Zr8C3N4 (C2/m, No. 12), neutral Zr monovacancy (V_Zr) (next to 3 C and 3 N), 30-atom cell, from the pure elements / HSE06 hybrid DFT (remark: doubtful: it includes the strain energy of another functional's geometry) / formation energy E_f 6.84 eV
ZrPtGa2 (Pnma), neutral Ga vacancy (next to 3 Ga, 2 Pt and 4 Zr), 32-atom cell, from the pure elements / PET-OMAD-S (machine-learned potential) / formation energy E_f 1.85 eV